## Al(N(CH3)2)F adsorbed on Al-terminated Al3Ta(110)
rev-vdW-DF2 results
shortest interfacial Al–Ta bond, adsorbate Al to surface Ta: 2.65 Å
minimum Al(ads)-Al(surf) bond distance: 2.77 Å
shortest interfacial N–Al bond, adsorbate N to surface Al: 2.03 Å
intramolecular Al–N bond length of the adsorbed species: 1.95 Å
intramolecular C–N bond length of the adsorbed species: 1.48 Å
intramolecular Al–F bond length of the adsorbed species: 1.69 Å